Calculated properties

HfZr2O6 in C2, No. 5 was studied in PBE, where its mean distance between the zirconium site and the 4 closest atoms equals 1.969 Å.
Within PBEsol, ZrSiO4 in P2 is found to have a mean distance between the zirconium site and the 4 closest atoms of 1.960 Å.
ZrSi2N4 in Cc was studied in PBEsol, where its mean distance between the zirconium site and the 4 closest atoms equals 2.104 Å.
Zr3Si3N8 in Pm, No. 6 was studied in PBEsol, where its mean distance between the zirconium site and the 4 closest atoms equals 2.042 Å.